Computed values

Calculations on the conversion of surface-bound MoO₂F₂ and AlH₃ into surface-bound AlH₃F and MoO₂F on Mo(110) with optB88-vdW//rev-vdW-DF2 (remark: the same calculation in rev-vdW-DF2 missed its lab check; a much lower path may exist; DFT didn't follow the whole path; a reactant or product has no intact minimum) yield an activation barrier from the separately adsorbed reactants of 1.24 eV. Calculations on the reaction cyclo[C(CHC)CHCHCHCHCH]* + O* → cyclo[C(CHC)CHCCHCHCH]* + OH* on Ru(10-11) with optB88-vdW//rev-vdW-DF2 (remark: the same calculation in rev-vdW-DF2 missed its lab check; close to its periodic image, so may depend on the cell's size) yield an activation barrier from the separately adsorbed reactants of 1.90 eV.